First-principles data

[HSE06] BaCoTe2O8 (C2/m), (100) surface, 8.5 Å film: surface energy = 0.72 J m-2
[rev-vdW-DF2] Sr2InSn (P2_1/m), (100)-oriented surface, 18.7 Å thick film (remark: doubtful: it includes the strain energy of another functional's geometry): surface energy = 0.75 J m-2
[PBEsol+D3(BJ)] KLi2As (Pmmn), (010)-oriented surface, 9.9 Å thick film (remark: doubtful: it includes the strain energy of another functional's geometry): surface energy = 0.66 J m-2
[rVV10+SOC] Pt2Au (P-3m1), (0001)-oriented surface, 13.9 Å thick film: surface energy = 1.66 J m-2
[optB88-vdW] ScRhPtIn (I-4m2), (100)-oriented surface, 6.4 Å thick film (remark: doubtful: it includes the strain energy of another functional's geometry): surface energy = 1.56 J m-2
[HSE06] Heusler ScPd2Al, (110)-oriented surface, 6.7 Å thick film (remark: doubtful: it includes the strain energy of another functional's geometry): surface energy = 1.35 J m-2
[r2SCAN+rVV10] Ti4SnC2Se (P-6m2), (11-20)-oriented surface, 4.8 Å thick film: surface energy = 2.25 J m-2
[SevenNet-l3i5 (machine-learned potential)] LaPbSbO6 (P312), (11-20)-oriented surface, 10.9 Å thick film: surface energy = 0.94 J m-2
[PET-MAD-S 1.6 (machine-learned potential)] Ba2SrS3 (P-3m1), (10-10)-oriented surface, 11.4 Å thick film: surface energy = 1.02 J m-2
[r2SCAN] C54 TiGe2 (Fddd), (010) surface, 4.3 Å film: surface energy = 1.41 J m-2
[HSE06] LaNi2SbN (Cmcm), (100) surface, 7.5 Å film (remark: doubtful: it includes the strain energy of another functional's geometry): surface energy = 1.17 J m-2
[r2SCAN] LaGa3 (C2/m), (010)-oriented surface, 10.6 Å thick film: surface energy = 1.01 J m-2
[r2SCAN] La2PdNiSb2 (P-6m2), (11-20)-oriented surface, 9.0 Å thick film: surface energy = 1.05 J m-2
[PET-MAD-S 1.6 (machine-learned potential)] Pb3CdS4 (Imm2), (100)-oriented surface, 4.1 Å thick film: surface energy = 0.21 J m-2
[PBEsol] LaYBC2 (I4mm), (100)-oriented surface, 5.6 Å thick film (remark: doubtful: the cell's symmetry or starting geometry may have kept it from a lower structure): surface energy = 1.69 J m-2
[HSE06] IrSiTe (P2_1/c), (010)-oriented surface, 6.3 Å thick film: surface energy = 1.46 J m-2
[PBEsol] NiAuSn3 (P2_1/c), (001)-oriented surface, 8.4 Å thick film: surface energy = 0.62 J m-2
[HISS] RuIr8 (I4/mmm), (110) surface, 11.5 Å film (remark: doubtful: it includes the strain energy of another functional's geometry): surface energy = 3.66 J m-2
[rVV10] Nb4Mo3Ru2 (P-3m1), (10-10)-oriented surface, 7.7 Å thick film (remark: doubtful: it includes the strain energy of another functional's geometry): surface energy = 2.92 J m-2
[PET-OMAD-S (machine-learned potential)] LiBaBi (P4/nmm), (100)-oriented surface, 10.0 Å thick film: surface energy = 0.57 J m-2
[PBEsol] MgSc2Fe (P4/mmm), (110)-oriented surface, 4.4 Å thick film: surface energy = 1.34 J m-2
[optB88-vdW] La3In2Ga2 (C2/m), (010)-oriented surface, 10.4 Å thick film (remark: doubtful: it includes the strain energy of another functional's geometry): surface energy = 1.03 J m-2
[r2SCAN] LaAu2ZnGa (I-4m2), (100)-oriented surface, 6.5 Å thick film: surface energy = 1.11 J m-2
[r2SCAN] MgCd2STe2 (P3m1), (11-20) surface, 11.0 Å film: surface energy = 0.29 J m-2
[BEEF-vdW] germanium ditelluride (I-42d), (110)-oriented surface, 12.4 Å thick film (remark: doubtful: it includes the strain energy of another functional's geometry): surface energy = 0.34 J m-2
[PET-OMAD-S (machine-learned potential)] Li4CuNBr2 (Immm), (100)-oriented surface, 7.3 Å thick film: surface energy = 0.80 J m-2
[optB88-vdW] alpha-Rb2Te (Pnma), (010) surface, 5.5 Å film (remark: doubtful: it includes the strain energy of another functional's geometry): surface energy = 0.26 J m-2
[r2SCAN] ZrAuCu (P-6m2), (11-20)-oriented surface, 8.9 Å thick film: surface energy = 1.94 J m-2
[PET-OMat-S+D3(BJ) (machine-learned potential)] chalcopyrite AgInSe2 (I-42d), (110) surface, 4.3 Å film: surface energy = 0.41 J m-2
[PBEsol] Hf6CuAs2 (P-62m), (10-10)-oriented surface, 19.0 Å thick film: surface energy = 1.92 J m-2
[SevenNet-l3i5 (machine-learned potential)] NbV4Mn5 (P4/mmm), (101)-oriented surface, 8.5 Å thick film: surface energy = 2.94 J m-2
[HSE06] Sc2Zr3Zn2 (R3m), (11-20)-oriented surface, 7.2 Å thick film (remark: doubtful: it includes the strain energy of another functional's geometry): surface energy = 1.61 J m-2